Simulation summary

K2MgMnF6 (space group C2/m), (110) surface, 6.2 Å film / DFT (PBE) (remark: doubtful: the cells may differ in a second way, such as a distortion that only some of them made, so their differences needn't come from the stated change) / surface energy per unit area: 0.31 J m-2
MnFe2Co (space group Imm2), (010) surface, 6.0 Å film / MEAM (force field) / surface energy per unit area: 2.12 J m-2
GdFe2Ge2 (space group I4/mmm, no. 139), (1 0 0) face, d_slab = 4.0 Å / DFT (PBEsol) / surface energy per unit area: 1.73 J m-2
CoSbO4 (space group I-4m2), (100) surface, 7.8 Å film / MACE-MPA-0 (machine-learned potential) / surface energy per unit area: 0.64 J m-2
Ta2Co (space group I4/mcm), (101) surface, 5.8 Å film / EAM (force field) / surface energy per unit area: 2.29 J m-2
cristobalite-like germanium diselenide (space group I-42d, no. 122), (1 1 0) face, d_slab = 10.2 Å / DFT (PBE) (remark: doubtful: it includes the strain energy of another functional's geometry) / surface energy per unit area: 0.41 J m-2
Ga2AlAs2Sb (space group P3m1, no. 156), (11-20) face, d_slab = 10.3 Å / DFT (PBEsol) / surface energy per unit area: 0.62 J m-2
Fe2PtPd (space group Pmmm, no. 47), (1 1 0) face, d_slab = 6.5 Å / vdW-DF (remark: doubtful: it includes the strain energy of another functional's geometry) / surface energy per unit area: 1.62 J m-2
CaAgAs (space group P63/mmc, no. 194), (11-20) face, d_slab = 4.4 Å / PBE+D3(BJ) (remark: doubtful: it includes the strain energy of another functional's geometry) / surface energy per unit area: 1.12 J m-2
GaAlNP (space group P3m1), (11-20) surface, 8.7 Å film / DFT (PBEsol) / surface energy per unit area: 0.41 J m-2
Co2ZrSi2 (space group I4/mmm), (100) surface, 5.6 Å film / DFT (PBEsol) / surface energy per unit area: 2.87 J m-2
TiSi (titanium monosilicide) (space group Cmmm, no. 65), (1 0 0) face, d_slab = 16.3 Å / PET-MAD-S 1.6 (machine-learned potential) / surface energy per unit area: 1.73 J m-2
HfTi4N5 (space group I4/m), (001) surface, 4.3 Å film / DFT (PBEsol) (remark: doubtful: it includes the strain energy of another functional's geometry) / surface energy per unit area: 1.72 J m-2
NbO (niobium monoxide) (space group Pm-3m, no. 221), (1 1 0) face, d_slab = 16.8 Å / DFT (PBEsol) / surface energy per unit area: 2.40 J m-2
wurtzite GaN (space group P63mc), (10-10) surface, 5.6 Å film / PET-OMAD-S (machine-learned potential) / surface energy per unit area: 1.58 J m-2
monoclinic zirconia (space group P21/c, no. 14), (0 1 0) face, d_slab = 5.2 Å / DFT (PBE) / surface energy per unit area: 2.14 J m-2 [measured: ZrO2 (monoclinic, P21/c): mean surface energy 1.9 J/m² (surface enthalpy, derived from calorimetric data)]
Ga (space group Cmce), (010) surface, 15.6 Å film / PET-MAD-S 1.6 (machine-learned potential) / surface energy per unit area: 1.02 J m-2 [measured: Ga (Cmce): mean surface energy 0.767 J/m² (283 to 293 K)]
rock-salt lithium chloride, (0 0 1) face, d_slab = 12.8 Å / PET-OMAD-S+D3(BJ) (machine-learned potential) / surface energy per unit area: 0.40 J m-2
crocoite (lead chromate), (0 0 1) face, d_slab = 3.5 Å / AM05 (remark: doubtful: it includes the strain energy of another functional's geometry) / surface energy per unit area: 0.22 J m-2
CoPtSi2 (space group Pmc21), (010) surface, 11.8 Å film / DFT (PBEsol) / surface energy per unit area: 2.35 J m-2
In3GaTe4 (space group I-42m), (100) surface, 12.3 Å film / DFT-LDA / surface energy per unit area: 0.28 J m-2
ordered In0.5Ga0.5P (space group Pmn21, no. 31), (1 0 0) face, d_slab = 8.0 Å / DFT (PBEsol) / surface energy per unit area: 0.62 J m-2
Pb5SSe2Te2 (space group R3m, no. 160), (11-20) face, d_slab = 8.8 Å / DFT (PBEsol) / surface energy per unit area: 0.34 J m-2
Sc2TiSiO7 (space group Cm, no. 8), (0 1 0) face, d_slab = 4.3 Å / MACE-MPA-0+D3(BJ) (machine-learned potential) / surface energy per unit area: 1.68 J m-2